Computed values

| Compound | Space group | Theory | Plasma frequency ω_p [eV] | rms band velocity at the Fermi level [×10⁵ m/s] | ρ·λ [×10⁻¹⁶ Ω m²] | Minimum plasma frequency [eV] | Highest plasma frequency ω_p in any direction [eV] | ρλ along the most favorable axis [×10⁻¹⁶ Ω m²] |
|---|---|---|---|---|---|---|---|---|
| Fe7Ni3 | C2/m | r²SCAN | 6.13 | 4.98 | 9.84 | 5.93 | 6.23 | 8.07 |
| SrCuAu₄In₂ intermetallic | R3̄m, No. 166 | r²SCAN | 5.74 | 8.82 | 13.8 | 3.01 | 6.70 | 10.5 |
| barium nickel arsenide BaNi₅As₂ | Immm, No. 71 | r²SCAN | 2.91 | 2.64 | 17.6 | 2.25 | 3.32 | 13.6 |
| Au₂ZnAl intermetallic | P4mm, No. 99 | r²SCAN | 7.00 | 11.4 | 11.9 | 6.69 | 7.14 | 11.6 |
| Ba4GaSi3 | Pmm2 | r²SCAN | 1.91 | 3.55 | 54.5 | 0.59 | 2.75 | 29.6 |
| V2Mn3Ga | Cmmm | r²SCAN | 3.81 | 4.36 | 16.5 | 3.71 | 3.87 | 15.0 |
| WIr₈ intermetallic | I4/mmm, No. 139 | r²SCAN | 5.64 | 5.02 | 8.67 | 5.49 | 5.94 | 7.59 |
| YNi2Pt3 | P6/mmm | r²SCAN | 4.63 | 3.98 | 9.76 | 4.32 | 5.18 | 7.34 |
| strontium tantalum phosphide Sr₃TaP₄ | Pnma, No. 62 | r2SCAN+rVV10 | 1.36 | 4.38 | 126 | 0.22 | 2.32 | 43.8 |
| Pt2AsO6 | P42/mnm | r²SCAN | 2.67 | 4.21 | 33.0 | 1.35 | 3.13 | 25.0 |
| Co₇Ni₂ intermetallic | P3̄1m, No. 162 | r²SCAN | 6.50 | 4.45 | 7.49 | 6.46 | 6.51 | 7.48 |
| V₃Fe intermetallic | P4/mmm, No. 123 | r²SCAN | 5.48 | 4.79 | 8.32 | 4.99 | 5.71 | 7.58 |
| Pd₅Cu intermetallic | C2/m, No. 12 | r²SCAN | 5.33 | 3.72 | 8.57 | 4.90 | 5.68 | 7.50 |
| calcium palladium zinc germanide Ca₂PdZn₃Ge₄ | P4̄m2, No. 115 | r²SCAN | 4.76 | 6.94 | 16.4 | 3.74 | 5.19 | 14.4 |
| Ce₂SBr₂ | R3̄m, No. 166 | r2SCAN+rVV10 | 1.72 | 2.56 | 44.1 | 0.10 | 2.11 | 29.5 |
| Y₂AuGa₇ intermetallic | P4mm, No. 99 | r²SCAN | 3.12 | 6.01 | 33.5 | 1.70 | 3.63 | 25.7 |